First-principles data

Crystal & Space group & Method & Result \\
\hline
Rb₂NiVS₄ & Fddd, No. 70 & HSE & calculated least direct gap 2.05 eV \\
Sc₅Ga₂As & Amm2, No. 38 & r²SCAN & plasma frequency 1.16 eV; rms Fermi velocity 1.38 ×10⁵ m/s; resistivity times mean free path 54.9 ×10⁻¹⁶ Ω m²; lowest plasma frequency 0.85 eV; highest plasma frequency 1.33 eV; resistivity times mean free path along best axis 43.2 ×10⁻¹⁶ Ω m² \\